oxygen on the (111) face of platinum by r2SCAN (our DFT code, four layers) => oxygen adsorption energy (θ = 1/4 ML) -1.22 eV, E_ads(O) from 1/4 to 1/2 ML -0.682 eV, differential E_ad of O (θ from 1/2 to 1 ML) 0.524 eV, O–surface stretching frequency at 1/4 ML 471 1/cm
a Σ5(210) grain boundary in Ir with C in hole 1 and Cl for its roomy atom by PET-MAD (a learned potential) => segregation energy normalised per defect -1.94 eV, excess volume ΔV/A 3.25 Å
Si⁰→Si¹⁺→O migration step of gallium at the (111)-oriented Si/SiO2 interface (structural model A, entry no. 40, Si–Si = 2.33 Å, Si–O–Si = 140°) by PET-MAD (a learned potential) => reaction energy of the hop -0.519 eV, migration energy barrier 0.434 eV
As for Si in plane 4 (site 1, with 4 Si as neighbours) at a contact of amorphous Ti0.50Si0.50 on Si, sample 11 by HSE06 + spin-orbit coupling => E_seg (bulk → site) -0.117 eV, Φ_Bn shift -0.439 eV
Sn for Si in the film (site 5, with 6 Ti and 2 Si as neighbours) at a contact of amorphous Ti0.50Si0.50 on Si, sample 8 by r2SCAN (VASP, relaxed, spin orbit: False) => E_seg (bulk → site) 0.457 eV, Φ_Bn shift -0.065 eV, volume increase due to the dopant 4.87 Å³
Ga_Si defect at film site 5 of Si/a-Ti0.50Si0.50 interface sample 6 (coordination environment: 6 Ti, 2 Si) by PET-MAD (a learned potential, unrelaxed) => E_seg (bulk → site) 0.233 eV
Σ3(112) grain boundary in W with B in hole 1 and B in hole 3 and S for its roomy atom, in a 2-fold cell by PET-MAD (a learned potential) => segregation energy normalised per defect -1.71 eV, excess volume ΔV/A 0.913 Å
a-Zr0.50Si0.50/Si interface model 1 with Ga_Si in plane 4 (site 1, 4 Si in the first shell) by DFT (r2SCAN) => volume increase due to the dopant -0.0458 Å³, energy remaining after the dopant is removed -0.00032 eV, magnitude of the volume change remaining once the dopant is removed 0.15 Å³
clean Σ9(221) boundary in copper by PET-MAD (a learned potential) => γ_GB 0.876 J m-2, excess volume ΔV/A 0.253 Å
single carbon atom migrating along the O–Si⁴⁺–O linkage around site 8 (Si–O–Si angles 129° and 153°) at the model A Si(110)–SiO2 interface subjected to +4.6% strain by PET-MAD (a learned potential) => reaction energy of the hop -0.627 eV, migration energy barrier 1.67 eV
As_i in the a-Ti0.50(Si,Ge)0.50 layer of a contact to Si0.5Ge0.5 (site 2, coordination 2 Ti + 2 Ge + 3 Si, sample 5) by DFT (r2SCAN) => volume increase due to the dopant 13.0 Å³, energy remaining after the dopant is removed 0.0011 eV, magnitude of the volume change remaining once the dopant is removed 0.31 Å³
sulfur jump along the Si²⁺–O–Si⁴⁺ bridge (across 15, Si–O–Si angle of 142°) with its Si⁴⁺ replaced by germanium at the model A SiO2/Si(001) interface by PET-MAD (a learned potential) => ΔE_f referenced to the same atom in the Si crystal 1.72 eV, reaction energy of the hop -0.172 eV